Computed values

formula; space group; system; functional; remark; result
NiAs-type MoN (10-10) surface; -; 7.5 Å thick; PBEsol; -; density of states within about 0.2 eV of the Fermi level 0.870 states/eV per atom
NiPdSi2; #31; -; AM05; -; density of states within about 0.2 eV of the Fermi level 0.248 states/eV per atom
CdNiO2 (11-20) surface; #156; 9.8 Å thick; LDA; -; "density of states within about 0.2 eV of the Fermi level 0.626 states/eV per atom; spin polarisation near the Fermi level -59.00 %; largest spin moment on one atom 1.375 μB"
TiVSi4 (010) surface; #13; 16.9 Å thick; rev-vdW-DF2; -; density of states within about 0.2 eV of the Fermi level 0.643 states/eV per atom
Sc2Ta2GaAs (110) surface; #22; 6.8 Å thick; r2SCAN+D3(BJ); -; density of states within about 0.2 eV of the Fermi level 0.651 states/eV per atom
Fe2As (001) surface; #129; 11.5 Å thick; LDA; -; "density of states within about 0.2 eV of the Fermi level 0.842 states/eV per atom; spin polarisation near the Fermi level -51.10 %; largest spin moment on one atom 2.341 μB"
Zr2Au (100) surface; #139; 8.3 Å thick; r2SCAN; -; density of states within about 0.2 eV of the Fermi level 0.947 states/eV per atom
LiSc (110) surface; #123; 12.5 Å thick; WC; -; density of states within about 0.2 eV of the Fermi level 1.425 states/eV per atom
AuCu3-type LaBi3 (111) surface; -; 5.8 Å thick; PBE; -; density of states within about 0.2 eV of the Fermi level 0.899 states/eV per atom
VSnO4; #65; -; PBEsol; -; "density of states within about 0.2 eV of the Fermi level 0.339 states/eV per atom; spin polarisation near the Fermi level 99.99 %; largest spin moment on one atom 0.796 μB"
Mo2ReS3Se3; #8; -; PBE+D3(BJ); -; density of states within about 0.2 eV of the Fermi level 0.463 states/eV per atom
MoSiC2 (11-20) surface; #156; 9.3 Å thick; PBEsol; -; density of states within about 0.2 eV of the Fermi level 0.391 states/eV per atom
MnP (001) surface; #62; 11.6 Å thick; r2SCAN; doubtful; density of states within about 0.2 eV of the Fermi level 1.137 states/eV per atom
Nb2WCN2 (010) surface; #38; 8.8 Å thick; PBE; -; density of states within about 0.2 eV of the Fermi level 0.471 states/eV per atom
GeAs (100) surface; #107; 13.1 Å thick; PBE; -; density of states within about 0.2 eV of the Fermi level 0.461 states/eV per atom
PtNiSi; I-4m2; (100) surface, 9.7 Å film; PW91; -; density of states within about 0.2 eV of the Fermi level 0.426 states/eV per atom
fluorite-type LuH2; Fm-3m; (111) surface, 14.5 Å film; r2SCAN+D3(BJ); -; density of states within about 0.2 eV of the Fermi level 0.147 states/eV per atom
Ru; Fm-3m; (111) surface, 10.9 Å film; optB88-vdW; -; density of states within about 0.2 eV of the Fermi level 1.251 states/eV per atom
YCI; C2/m; -; RPBE; -; density of states within about 0.2 eV of the Fermi level 0.289 states/eV per atom
AgCuAl (11-20) surface; #156; 4.2 Å thick; PBEsol; -; density of states within about 0.2 eV of the Fermi level 0.544 states/eV per atom
CuO; #131; -; LDA; -; "density of states within about 0.2 eV of the Fermi level 0.559 states/eV per atom; mean Fermi velocity 2.981 10⁵ m/s"
VMoN2; P-3m1; (10-10) surface, 7.2 Å film; PBEsol; -; density of states within about 0.2 eV of the Fermi level 0.635 states/eV per atom
PtGa4 (110) surface; #68; 5.0 Å thick; r2SCAN; doubtful; density of states within about 0.2 eV of the Fermi level 0.353 states/eV per atom
ScNbS4; #10; two-dimensional crystal, 2-layer-thick film; optB88-vdW; -; density of states within about 0.2 eV of the Fermi level 0.108 states/eV per atom
Co3Mn; #221; -; PBEsol; doubtful; "density of states within about 0.2 eV of the Fermi level 1.922 states/eV per atom; mean Fermi velocity 2.176 10⁵ m/s"
CuZnAl4 (100) surface; #97; 9.3 Å thick; AM05; -; density of states within about 0.2 eV of the Fermi level 0.386 states/eV per atom
ScVTe10; #38; two-dimensional crystal, 1 ML; PBE+D3(BJ); doubtful; density of states within about 0.2 eV of the Fermi level 0.392 states/eV per atom
Ag; -; (0001) film, about 14 Å thick, with Fe for the outermost Ag; PBE; -; "density of states within about 0.2 eV of the Fermi level 1.051 states/eV per atom; spin polarisation near the Fermi level -68.44 %"
ThPd (001) surface; #62; 11.6 Å thick; r2SCAN; -; density of states within about 0.2 eV of the Fermi level 1.001 states/eV per atom
CoNiSi2 (010) surface; #26; 5.7 Å thick; PBEsol; -; density of states within about 0.2 eV of the Fermi level 0.745 states/eV per atom
Co2NiSi6; #71; -; PBEsol; -; density of states within about 0.2 eV of the Fermi level 0.212 states/eV per atom
Ti3CN2; P-3m1; (10-10) surface, 10.5 Å film; r2SCAN; -; density of states within about 0.2 eV of the Fermi level 0.344 states/eV per atom